Calculations on CoBe₅ intermetallic (space group P3̄m1, #164) with r2SCAN yield a largest atom-resolved magnetic moment of 1.03 Bohr magnetons, a saturation magnetic polarisation Js of 0.21 T, a magnitude of the spin polarization at the Fermi level of 47 % and an energy of the lowest non-ferromagnetic order relative to the ferromagnetic state of 3 meV per magnetic atom.
With PBE, we obtain for the manganese cobalt nitride MnCo₃N (space group Pm3̄m, #221) a largest atom-resolved magnetic moment of 3.68 Bohr magnetons, a saturation magnetic polarisation Js of 1.73 T, a magnitude of the spin polarization at the Fermi level of 3 % and an energy of the lowest non-ferromagnetic order relative to the ferromagnetic state of 85 meV per magnetic atom.
Calculations on the lithium manganese iridium oxide Li₃MnIrO₅ (space group C2/m, #12) with r2SCAN yield a largest atom-resolved magnetic moment of 2.58 Bohr magnetons, a saturation magnetic polarisation Js of 0.00 T and an energy of the lowest non-ferromagnetic order relative to the ferromagnetic state of -2 meV per magnetic atom.
Calculations on the potassium molybdenum bromide KMo₂Br₇ (space group Fmm2, #42) with r2SCAN+rVV10 yield a largest atom-resolved magnetic moment of 1.77 Bohr magnetons and a saturation magnetic polarisation Js of 0.00 T.
With r2SCAN+rVV10, we obtain for the cesium chromium phosphide Cs₂CrP₂ (space group Cmcm, #63) (remark: the magnetic order is undecided) a largest atom-resolved magnetic moment of 3.37 Bohr magnetons, a saturation magnetic polarisation Js of 0.00 T, a magnitude of the spin polarization at the Fermi level of 0.0 % and an energy of the lowest non-ferromagnetic order relative to the ferromagnetic state of 0.0 meV per magnetic atom.
Calculations on K₃TcO₂F₃ (space group P4/mmm, #123) with r2SCAN yield a largest atom-resolved magnetic moment of 1.35 Bohr magnetons, a saturation magnetic polarisation Js of 0.00 T and an energy of the lowest non-ferromagnetic order relative to the ferromagnetic state of -277 meV per magnetic atom.
Calculations on Cs3FeBr5 (space group I4/mcm) with PBE yield a largest atom-resolved magnetic moment of 3.31 Bohr magnetons, a saturation magnetic polarisation Js of 0.00 T and an energy of the lowest non-ferromagnetic order relative to the ferromagnetic state of -1 meV per magnetic atom.
With r2SCAN+U+rVV10, we obtain for Mn₄AsBr₅ (space group Cm, #8) a largest atom-resolved magnetic moment of 4.38 Bohr magnetons, a saturation magnetic polarisation Js of 0.00 T and an energy of the lowest non-ferromagnetic order relative to the ferromagnetic state of -44 meV per magnetic atom.
Calculations on CuCoI3 (space group P63) with r2SCAN+U+rVV10 yield a largest atom-resolved magnetic moment of 2.57 Bohr magnetons, a saturation magnetic polarisation Js of 0.00 T and an energy of the lowest non-ferromagnetic order relative to the ferromagnetic state of -10 meV per magnetic atom.
With PBE, we obtain for the rhenium manganese hydride ReMn₃H₂ (space group P3̄m1, #164) a largest atom-resolved magnetic moment of 0.17 Bohr magnetons, a saturation magnetic polarisation Js of 0.00 T, a magnitude of the spin polarization at the Fermi level of 0.0 % and an energy of the lowest non-ferromagnetic order relative to the ferromagnetic state of 0.0 meV per magnetic atom.
Calculations on Ca₃CuO₂F₄ (space group P4/mmm, #123) with r2SCAN yield a largest atom-resolved magnetic moment of 0.47 Bohr magnetons, a saturation magnetic polarisation Js of 0.00 T and an energy of the lowest non-ferromagnetic order relative to the ferromagnetic state of -38 meV per magnetic atom.
With PBE, we obtain for the sodium cobalt sulfide Na₂Co₃S₆ (space group P3̄1m, #162) a largest atom-resolved magnetic moment of 0.17 Bohr magnetons, a saturation magnetic polarisation Js of 0.05 T, a magnitude of the spin polarization at the Fermi level of 46 % and an energy of the lowest non-ferromagnetic order relative to the ferromagnetic state of 2 meV per magnetic atom.
Calculations on the tungsten chloride WCl₄ (space group Fdd2, #43) with r2SCAN+U+rVV10 yield a largest atom-resolved magnetic moment of 1.14 Bohr magnetons, a saturation magnetic polarisation Js of 0.00 T and an energy of the lowest non-ferromagnetic order relative to the ferromagnetic state of -23 meV per magnetic atom.
Calculations on CrO(OH) (space group Pnma) with r2SCAN+rVV10 yield a largest atom-resolved magnetic moment of 2.36 Bohr magnetons, a saturation magnetic polarisation Js of 0.00 T and an energy of the lowest non-ferromagnetic order relative to the ferromagnetic state of -9 meV per magnetic atom.
Calculations on the calcium manganese germanide Ca₂MnGe₂ (space group C2/m, #12) with r2SCAN yield a largest atom-resolved magnetic moment of 3.86 Bohr magnetons, a saturation magnetic polarisation Js of 0.00 T, a magnitude of the spin polarization at the Fermi level of 0.0 % and an energy of the lowest non-ferromagnetic order relative to the ferromagnetic state of -65 meV per magnetic atom.
Calculations on NiO(OH) (space group C2/c, #15) with r2SCAN yield a largest atom-resolved magnetic moment of 1.59 Bohr magnetons, a saturation magnetic polarisation Js of 0.00 T and an energy of the lowest non-ferromagnetic order relative to the ferromagnetic state of -2 meV per magnetic atom.